Task: estimate the RPBE on rescaled r2SCAN geometries result for cleavage on the (101) plane of ZrSi2 (Cmcm) (C49 structure, axes c < a < b, a cut that shares one atomic plane's atoms between the two sides, with Si outermost on one side and Zr and Si on the other) (remark: not checked against measurements; may depend on the slab's thickness).
Answer: Griffith work of fracture after relaxation in a 1×1 in-plane cell (both fracture surfaces together) 2.86 J m-2